transition-state theory on r²SCAN+rVV10 with PBEsol's prefactor predicts that a single Hf adatom at an A step (with a square microfacet) of Hf(0001) (remark: this method missed its lab check on barriers; the slab's magnetism may be an artefact; the prefactor is assumed, and may be tenfold off) has a rate per path of descending the step by exchange (25 °C) of 0.52 s⁻¹, a rate per path of descending the step by exchange (100 °C) of 150 s⁻¹, a rate per path of descending the step by exchange (250 °C) of 100000 s⁻¹ and a rate per path of descending the step by exchange (400 °C) of 3.6e+06 s⁻¹.